{"compound": "amorphous InGaZnO₄ with a low mass density of 4.75 g cm⁻³", "system": "O atom (bonded to 2 In, 1 Ga and 1 Zn; 3.13 Å from the defect) at an O vacancy (charge +2; the missing O was bonded to 2 In and 1 Zn; nearest metals In at 2.2 Å, Zn at 2.3 Å, In at 2.4 Å, Ga at 3.2 Å and In at 3.5 Å)", "method": "HSE06 on r²SCAN geometries", "remark": "such values missed their lab check; a learned potential made the glass; includes a lasting rearrangement of the glass", "NQCC C_Q for ¹⁷O [MHz]": 3.40}
{"compound": "amorphous phase of In-Ga-Zn-O with 1:3:2 cation stoichiometry", "system": "O atom (bonded to 1 Ga and 2 Zn at 1.80 to 1.94 Å) (the higher in coupling of 2 such), pristine structure from quench run 4", "method": "LAK on r²SCAN geometries", "remark": "such values missed their lab check; a learned potential made the glass", "NQCC C_Q for ¹⁷O [MHz]": 5.14}
{"compound": "indium gallium oxide (amorphous, 1 In per 1 Ga)", "system": "O atom (bonded to 2 In and 1 Ga; 3.87 Å from the defect) at interstitial H (charge -1; as a hydroxyl; nearest metals In at 2.6 Å, In at 2.7 Å, Ga at 2.8 Å, In at 2.8 Å and In at 3.0 Å)", "method": "DFT (r2SCAN)", "remark": "such values missed their lab check; a learned potential made the glass; the structure isn't a minimum in HSE06; metals trap two of the electrons, and in HSE06 such forms are almost never as stable as charge +1; includes a lasting rearrangement of the glass", "NQCC C_Q for ¹⁷O [MHz]": 4.67, "quadrupolar asymmetry": 0.78}
{"compound": "amorphous phase of In-Ga-Zn-O with 3:1:2 cation stoichiometry", "system": "O atom (bonded to 3 In; 3.97 Å from the defect) at interstitial H (charge -1; as H on metal; nearest metals In at 1.8 Å, In at 2.0 Å, In at 2.8 Å, In at 3.0 Å and In at 3.4 Å)", "method": "LAK on r²SCAN geometries", "remark": "such values missed their lab check; a learned potential made the glass; usually not the lowest form at this charge; includes a lasting rearrangement of the glass", "NQCC C_Q for ¹⁷O [MHz]": 5.28}